DFT results

C$_{2}$GdO$_{6}$Tl (No. 15) | DFT (r2SCAN) | mean Tl Bader volume: 28.3 Å3 | mean Gd Bader volume: 14.3 Å3 | mean C Bader volume: 3.1 Å3 | mean O Bader volume: 15.0 Å3
CaMg$_{2}$Zn (No. 129) | DFT (r2SCAN) | mean Ca Bader volume: 16.1 Å3 | mean Mg Bader volume: 18.9 Å3 | mean Zn Bader volume: 43.7 Å3
SrPt2AlSn (P4/nmm) | DFT (r2SCAN) | mean Sr Bader volume: 18.5 Å3 | mean Pt Bader volume: 29.8 Å3 | mean Al Bader volume: 8.3 Å3 | mean Sn Bader volume: 20.9 Å3
Pb2NpTeO8 (P21/c) | DFT (r2SCAN) | mean Pb Bader volume: 21.8 Å3 | mean Np Bader volume: 14.4 Å3 | mean Te Bader volume: 8.6 Å3 | mean O Bader volume: 13.9 Å3
Ga$_{2}$MnNiPt$_{2}$Ti$_{2}$ (No. 115) | DFT (r2SCAN) | mean Ti Bader volume: 9.6 Å3 | mean Mn Bader volume: 12.4 Å3 | mean Ni Bader volume: 13.1 Å3 | mean Pt Bader volume: 21.2 Å3 | mean Ga Bader volume: 13.5 Å3
CuMg$_{6}$Rh$_{5}$ (No. 71) | DFT (r2SCAN) | mean Mg Bader volume: 5.2 Å3 | mean Rh Bader volume: 25.3 Å3 | mean Cu Bader volume: 19.4 Å3
In2TeSe2 (I41md) | r²SCAN+rVV10 | mean In Bader volume: 21.6 Å3 | mean Te Bader volume: 53.7 Å3 | mean Se Bader volume: 36.4 Å3
AuCuGe (No. 129) | DFT (r2SCAN) | mean Cu Bader volume: 11.3 Å3 | mean Au Bader volume: 20.8 Å3 | mean Ge Bader volume: 15.7 Å3